Simulation summary

When Si substitutional for W at the C11b WSi₂ (211) twin boundary (0.85 nm² per antisite atom) is calculated with GGA-PBEsol (remark: not checked against measurements), the solute binding energy at the most stable site relative to a substitutional site in bulk WSi₂, negative if bound is -2.27 eV.